Calculated properties

Compound	Symmetry	Functional	Remark	Result
Sc6Tl2O	Fm-3m	DFT (r2SCAN)	the crystal is unstable	energy released on reaction with solid magnesium 0.18 eV per Mg atom
Y3Si2Te2	P-6m2	r²SCAN+rVV10	the crystal is unstable	energy released on reaction with solid magnesium 0.92 eV per Mg atom
Ta6CN2	P-31c	r²SCAN+rVV10	-	energy released on reaction with solid magnesium 0.00 eV per Mg atom; mass of Mg taken up in step 1 relative to initial sample mass 0.0 %
Ti2SiC	R-3m	DFT (r2SCAN)	the crystal is unstable	energy released on reaction with solid magnesium 1.85 eV per Mg atom
RbC9	Cmme	DFT (r2SCAN)	-	energy released on reaction with solid magnesium 0.00 eV per Mg atom; mass of Mg taken up in step 1 relative to initial sample mass 0.0 %
NaNd3Pt8	R3m	DFT (r2SCAN)	-	energy released on reaction with solid magnesium 0.92 eV per Mg atom; mass of Mg taken up in step 1 relative to initial sample mass 2.4 %
PaNi2OsBe2	Cmmm	DFT (r2SCAN)	-	energy released on reaction with solid magnesium 0.00 eV per Mg atom; mass of Mg taken up in step 1 relative to initial sample mass 0.0 %
NaYC3	Pmmn	DFT (r2SCAN)	the crystal is unstable	energy released on reaction with solid magnesium 0.02 eV per Mg atom
Ba4N2Br	R-3m	r²SCAN+rVV10	the crystal is unstable	energy released on reaction with solid magnesium 0.36 eV per Mg atom
ZrNi2RuBe2	Cmmm	DFT (r2SCAN)	-	energy released on reaction with solid magnesium 0.00 eV per Mg atom; mass of Mg taken up in step 1 relative to initial sample mass 0.0 %
HoZrPt	P-62m	DFT (r2SCAN)	the crystal is unstable	energy released on reaction with solid magnesium 0.33 eV per Mg atom
alpha-NaFeO2-type SrHfN2	-	DFT (r2SCAN)	the crystal is unstable	energy released on reaction with solid magnesium 0.35 eV per Mg atom
layered hexagonal MgMoN2	-	DFT (r2SCAN)	-	energy released on reaction with solid magnesium 0.19 eV per Mg atom; mass of Mg taken up in step 1 relative to initial sample mass 32.8 %
Sc3InO	Pm-3m	DFT (r2SCAN)	-	energy released on reaction with solid magnesium 0.00 eV per Mg atom; mass of Mg taken up in step 1 relative to initial sample mass 0.0 %
SrTaN2	R-3m	DFT (r2SCAN)	the crystal is unstable	energy released on reaction with solid magnesium 3.34 eV per Mg atom
Sc2Ti2Cu2O	I4/mmm	DFT (r2SCAN)	the crystal is unstable	energy released on reaction with solid magnesium 1.30 eV per Mg atom